Calculated properties

ZrPdIn5 (P4/mmm) | HSE06 hybrid DFT (remark: doubtful: it includes the strain energy of another functional's geometry) | ΔH_f -0.37 eV per atom
tetragonal AlB2InN4 (I-4) | r2SCAN meta-GGA | ΔH_f -0.74 eV per atom
rhombohedral Mg2Ti3 (R-3m) | TM | ΔH_f 0.23 eV per atom
triclinic InLu5O12W (P1) | DFT (PBEsol) | ΔH_f -3.10 eV per atom
tetragonal Au2BeBr4 (I-42m) | DFT (PBEsol) | ΔH_f -0.42 eV per atom
hexagonal KLiPRb (P6_3mc) | rVV10 (remark: doubtful: it relaxed to a cell whose proportions differ from the given one's by over 8%) | ΔH_f -0.37 eV per atom
rhombohedral As3Ga7N3Sb (R3) | r2SCAN meta-GGA | ΔH_f -0.24 eV per atom
tetragonal Cd3PbSe4 (I-42m) | DFT-LDA | ΔH_f -0.44 eV per atom
tetragonal Al2Pd (I4/mmm) | r2SCAN meta-GGA | ΔH_f -0.60 eV per atom
HfZrPtS6 (P3m1) | r2SCAN+rVV10 | ΔH_f -1.42 eV per atom
tetragonal Al3AuPd2 (P4/mmm) | optB88-vdW | ΔH_f -0.67 eV per atom
orthorhombic Ge2NiPt (Pmc2_1) | PET-OMat-S (machine-learned potential) | ΔH_f -0.38 eV per atom
Sr3In2O6 (I4/mmm) | r2SCAN meta-GGA | ΔH_f -2.46 eV per atom
cubic Hf2MoPt (Fm-3m) | rMS-RPBEl | ΔH_f -0.67 eV per atom
Ge6S2SeTe3 (C2/m) | r2SCAN meta-GGA | ΔH_f -0.04 eV per atom
orthorhombic GeMoSiTi (Pmm2) | OFR2 | ΔH_f -0.27 eV per atom